Simulation summary

Task: estimate the r²SCAN result for Ni$_{2}$PtCu in Cmmm.
Answer: perceptual lightness L* 84, a* value 1, CIELAB b* (+ yellow, − blue) 4 and chroma in the CIE L*a*b* colour space 4

Q: What does r²SCAN give for CaGa$_{3}$Al$_{4}$ in P4/mmm?
A: The perceptual lightness L* is 83, the a* value is 5, the CIELAB b* (+ yellow, − blue) is -7 and the chroma in the CIE L*a*b* colour space is 8.

Task: estimate the r²SCAN result for Ni2ZrSb in P63/mmc.
Answer: perceptual lightness L* 73, a* value 3, CIELAB b* (+ yellow, − blue) -2 and chroma in the CIE L*a*b* colour space 3

Q: What does r²SCAN give for ZrRuGa in P$\bar{6}$2m?
A: The perceptual lightness L* is 75, the a* value is -3, the CIELAB b* (+ yellow, − blue) is -4 and the chroma in the CIE L*a*b* colour space is 5.

Task: estimate the r²SCAN result for YRhZn$_{2}$ in Cmcm.
Answer: perceptual lightness L* 81, a* value 3, CIELAB b* (+ yellow, − blue) 4 and chroma in the CIE L*a*b* colour space 6

Q: What does r²SCAN give for LaY$_{2}$In in Imm2?
A: The perceptual lightness L* is 80, the a* value is 1, the CIELAB b* (+ yellow, − blue) is 3 and the chroma in the CIE L*a*b* colour space is 3.

Task: estimate the r²SCAN result for SrCa$_{5}$Pd$_{6}$ in Immm.
Answer: perceptual lightness L* 84, a* value 1, CIELAB b* (+ yellow, − blue) 16 and chroma in the CIE L*a*b* colour space 16

Q: What does r²SCAN give for SmCdGa in P$\bar{6}$2m?
A: The perceptual lightness L* is 80, the a* value is -3, the CIELAB b* (+ yellow, − blue) is -1 and the chroma in the CIE L*a*b* colour space is 3.

Q: What does r²SCAN give for Y$_{3}$PdAl$_{3}$Si$_{2}$ in P$\bar{6}$2m?
A: The perceptual lightness L* is 76, the a* value is 4, the CIELAB b* (+ yellow, − blue) is 0.00 and the chroma in the CIE L*a*b* colour space is 4.

Q: What does r²SCAN give for Ca$_{2}$CuP in Amm2?
A: The perceptual lightness L* is 68, the a* value is 3, the CIELAB b* (+ yellow, − blue) is 4 and the chroma in the CIE L*a*b* colour space is 6.

Q: What does r²SCAN give for Ba$_{2}$CdAl$_{7}$ in P$\bar{4}$m2?
A: The perceptual lightness L* is 82, the a* value is 0.00, the CIELAB b* (+ yellow, − blue) is -2 and the chroma in the CIE L*a*b* colour space is 2.

Q: What does r²SCAN give for La4Y3Mg in P4/mmm?
A: The perceptual lightness L* is 81, the a* value is 1, the CIELAB b* (+ yellow, − blue) is -1 and the chroma in the CIE L*a*b* colour space is 1.

Q: What does r²SCAN give for ordered Cr$_{2}$Ge$_{0.5}$Si$_{0.5}$C in P$\bar{6}$m2?
A: The perceptual lightness L* is 75, the a* value is 2, the CIELAB b* (+ yellow, − blue) is 2 and the chroma in the CIE L*a*b* colour space is 3.

Task: estimate the r²SCAN result for Th2NbB6C3 in P6/mmm.
Answer: perceptual lightness L* 73, a* value 9, CIELAB b* (+ yellow, − blue) 7 and chroma in the CIE L*a*b* colour space 12

Task: estimate the r²SCAN result for Sr2Pt4BiAs3 in P-4m2.
Answer: perceptual lightness L* 74, a* value 0.00, CIELAB b* (+ yellow, − blue) 12 and chroma in the CIE L*a*b* colour space 12

Q: What does r²SCAN give for Sr$_{2}$Pd$_{6}$GeBi in C2/m?
A: The perceptual lightness L* is 77, the a* value is -1, the CIELAB b* (+ yellow, − blue) is -1 and the chroma in the CIE L*a*b* colour space is 1.

Q: What does r²SCAN give for Ti$_{4}$GaC$_{2}$Se in P$\bar{6}$m2?
A: The perceptual lightness L* is 75, the a* value is 0.00, the CIELAB b* (+ yellow, − blue) is 6 and the chroma in the CIE L*a*b* colour space is 6.

Task: estimate the r²SCAN result for Sr2Au3ZnIn4 in P-4m2.
Answer: perceptual lightness L* 87, a* value -6, CIELAB b* (+ yellow, − blue) 15 and chroma in the CIE L*a*b* colour space 16

Q: What does r²SCAN give for CuAg$_{2}$Au in I4/mmm?
A: The perceptual lightness L* is 90, the a* value is 4, the CIELAB b* (+ yellow, − blue) is 18 and the chroma in the CIE L*a*b* colour space is 18.

Q: What does r²SCAN give for Mg2Ir2Al3 in C2/m?
A: The perceptual lightness L* is 75, the a* value is 0.00, the CIELAB b* (+ yellow, − blue) is 2 and the chroma in the CIE L*a*b* colour space is 2.

Q: What does r²SCAN give for YPt$_{2}$ZnGa$_{2}$ in P$\bar{3}$m1?
A: The perceptual lightness L* is 78, the a* value is 8, the CIELAB b* (+ yellow, − blue) is 14 and the chroma in the CIE L*a*b* colour space is 16.

Q: What does r²SCAN give for La$_{2}$Ir$_{2}$Ge in C2/c?
A: The perceptual lightness L* is 74, the a* value is 2, the CIELAB b* (+ yellow, − blue) is 1 and the chroma in the CIE L*a*b* colour space is 2.

Q: What does r²SCAN give for HfZrP2 in P63mc?
A: The perceptual lightness L* is 77, the a* value is -2, the CIELAB b* (+ yellow, − blue) is 11 and the chroma in the CIE L*a*b* colour space is 11.

Task: estimate the r²SCAN result for Ti8C3Sb2N3 in P-3m1.
Answer: perceptual lightness L* 79, a* value 3, CIELAB b* (+ yellow, − blue) 10 and chroma in the CIE L*a*b* colour space 11

Task: estimate the r²SCAN result for Ag$_{5}$AuGa$_{2}$ in Immm.
Answer: perceptual lightness L* 88, a* value 1, CIELAB b* (+ yellow, − blue) 3 and chroma in the CIE L*a*b* colour space 3

Task: estimate the r²SCAN result for Cu$_{3}$Au$_{12}$Zn in P4/mmm.
Answer: perceptual lightness L* 82, a* value 12, CIELAB b* (+ yellow, − blue) 17 and chroma in the CIE L*a*b* colour space 21

Q: What does r2SCAN+U give for InW$_{3}$O$_{9}$ in P6mm?
A: The perceptual lightness L* is 47, the a* value is -8, the CIELAB b* (+ yellow, − blue) is -11 and the chroma in the CIE L*a*b* colour space is 14.

Task: estimate the r²SCAN result for Mg14ZnSn in Amm2.
Answer: perceptual lightness L* 95, a* value 0.00, CIELAB b* (+ yellow, − blue) 0.00 and chroma in the CIE L*a*b* colour space 0.00

Q: What does r²SCAN give for LaRh6Ge3Si in P-6m2?
A: The perceptual lightness L* is 77, the a* value is 3, the CIELAB b* (+ yellow, − blue) is 1 and the chroma in the CIE L*a*b* colour space is 3.

Q: What does r²SCAN give for ScNiSi2 in Cmcm?
A: The perceptual lightness L* is 76, the a* value is -3, the CIELAB b* (+ yellow, − blue) is 1 and the chroma in the CIE L*a*b* colour space is 3.

Task: estimate the r²SCAN result for VNi$_{8}$B$_{2}$ in C2/m.
Answer: perceptual lightness L* 84, a* value 0.00, CIELAB b* (+ yellow, − blue) 3 and chroma in the CIE L*a*b* colour space 3

Q: What does r²SCAN give for BaMg2Zn4Al in R-3m?
A: The perceptual lightness L* is 88, the a* value is -2, the CIELAB b* (+ yellow, − blue) is 1 and the chroma in the CIE L*a*b* colour space is 2.